{"compound": "α-cristobalite SiO2(101) surface with a single-silanol density of 4.9 nm⁻²", "system": "reaction O-WCl4* + N2H4 → O-WCl3(NHNH2)* + HCl (co-reactant's ligand exchange; following O-H* + WCl5 → O-WCl4* + HCl; the grafted W is bonded to one O and one OH of the surface), 1.63 nm² supercell", "method": "r2SCAN+rVV10", "remark": "this method missed its lab check on barriers; the saddle may be that of another motion", "activation energy from the adsorbed state [eV]": 1.33, "transition-state energy relative to the separated reactants [eV]": -0.48}
{"compound": "clean (001) facet of monoclinic WO3", "system": "reaction MeOH → OMe* + H* (dissociative adsorption), 1.08 nm² supercell", "method": "rev-vdW-DF2//r2SCAN+rVV10", "remark": "r2SCAN+rVV10 missed its lab check on barriers; the saddle may be that of another motion", "activation energy from the adsorbed state [eV]": 1.15, "transition-state energy relative to the separated reactants [eV]": -0.04, "E_a,rev [eV]": 0.02}
{"compound": "amorphous Si2N2O surface with 1.7 NH2/nm², 3.4 OH/nm² and 3.4 NH/nm²", "system": "etch step (*NH)2(*O)Si(OH) + HF(g) + H2O(g) → (*NH)(*O)SiF(OH) + *NH2 + H2O(g) (HF breaking the Si-N back bond, with H2O as the proton's relay), fourfold-coordinated Si, initially 1.62/1.66 Å from its O neighbors and 1.70/1.73 Å from its N neighbors, 1.73 Å bond dissociates, 1.18 nm² simulation cell", "method": "r2SCAN+rVV10", "remark": "this method missed its lab check on barriers; a higher saddle may lie on the way; its edge-sharing tetrahedra may be unusually reactive; one patch of a glass that a learned potential made; one site of one small amorphous model; the surface is metastable, as it has a lower form", "activation energy from the adsorbed state [eV]": 1.27}
{"compound": "otherwise clean Ge(001) surface in its 2×1 reconstruction under +1.5% in-plane strain", "system": "reaction PH2* → PH* + H* (decomposition of an adsorbed fragment; the group's H moves to a surface Ge atom that is two bonds from its site, and its P atom bonds to a surface Ge atom that is two bonds from its site) at the two atoms of one dimer (Ge-PH2 and Ge-H), 2.64 nm² supercell", "method": "HSE06-D3(BJ)//r2SCAN+rVV10", "remark": "r2SCAN+rVV10 missed its lab check on barriers; a state with two lone dangling bonds may have a lower, spin-polarized form; a structure isn't fully relaxed; its electronic state is in doubt; the path was followed in a higher electronic state", "activation energy E_a [eV]": 1.63, "E_a,rev [eV]": 1.06}
{"compound": "amorphous-phase HfOF2", "system": "ligand transfer F* + Si(CH3)4 → CH3* + SiF(CH3)3, which hands CH3 to a top Hf atom (originally bonded to 6 F), 1.39 nm² supercell", "method": "ωB97M-V//r2SCAN+rVV10", "remark": "r2SCAN+rVV10 missed its lab check on barriers; a higher saddle may lie on the way; one site of one small amorphous model; the barrier may be largely the molecule's release from another site", "activation energy from the adsorbed state [eV]": 2.03, "transition-state energy relative to the separated reactants [eV]": 1.17, "reverse barrier from the adsorbed products [eV]": 1.26, "largest cumulative energy rise from any state to a later one on the reaction and desorption pathway [eV]": 2.03}
{"compound": "clean InN(0001)-(2×2) surface with In adatoms", "system": "reaction N2H4(g) → NH2* + NH2* (dissociative adsorption; NH2 goes to the In rest atom and NH2 to the In adatom) at an adatom and the nearest rest atom (bare In and bare In), 1.30 nm² supercell", "method": "rev-vdW-DF2//r2SCAN+rVV10", "remark": "r2SCAN+rVV10 missed its lab check on barriers; a structure isn't fully relaxed", "activation energy from the adsorbed state [eV]": 1.03, "E_a,rev [eV]": 2.41}
{"compound": "otherwise clean Si(001) surface in its 2×1 reconstruction under +1.5% in-plane strain", "system": "reaction SiH2* → SiH* + H* (decomposition of an adsorbed fragment; the group's H moves to a surface Si atom that is two bonds from its site) bridging the two atoms of one dimer (Si and Si), 2.44 nm² supercell", "method": "HSE06-D3(BJ)//r2SCAN+rVV10", "remark": "r2SCAN+rVV10 missed its lab check on barriers; the path was followed in a higher electronic state", "activation energy E_a [eV]": 1.22, "E_a,rev [eV]": 1.09}
{"compound": "Al(111) surface, no adsorbates or surface termination groups", "system": "reaction ZnEt2 → ZnEt* + Et* (dissociative adsorption), 1.10 nm² supercell", "method": "r2SCAN+rVV10", "remark": "this method missed its lab check on barriers; no saddle was found; the barrier from the intact adsorbed state is unknown", "E_a from the start of the path [eV]": 0.00}